With HSE06, we obtain for substitutional As on the Sb site (AsSb) (4-fold site) in BaPd2Sb2 (barium palladium antimonide) in P4/nmm (1 out of 12) a substitution energy of 0.19 eV.